C18H18CoN4O6 (space group P-1) | r2SCAN+rVV10 | magnetic moment 0.06 μB per atom
La5Ag2Al (space group I4/mcm) | r²SCAN | magnetic moment 0.10 μB per atom
tetragonal Fe2Pd3Ag (space group P4/mmm, tetragonal) | r²SCAN | magnetic moment 1.21 μB per atom
orthorhombic Cr2Ru5Ir (space group Amm2, orthorhombic) | r²SCAN | magnetic moment 0.21 μB per atom
FePd5Zn2 (space group Pbam) | r²SCAN | magnetic moment 0.00 μB per atom
triclinic C16H26Cl2CoN2O2 (space group P-1, triclinic) | r2SCAN+rVV10 | magnetic moment 0.06 μB per atom
rhombohedral MnNpBr6 (space group R-3, rhombohedral) | r2SCAN+U | magnetic moment 1.00 μB per atom
monoclinic Sr2FeF6 (space group P21/c, monoclinic) | r2SCAN+U | magnetic moment 0.44 μB per atom